crystal & case & functional & shortest bond from adsorbate C to surface Cu [Å] \\
\hline
CoCp(CO)2 adsorbed on bare Cu(111) & molecular adsorption, coverage 1.14 nm⁻² & rev-vdW-DF2 & 2.03 \\